r2SCAN+rVV10 gives MgAs2P2 (space group No. 92) a bulk elastic modulus of 58 GPa.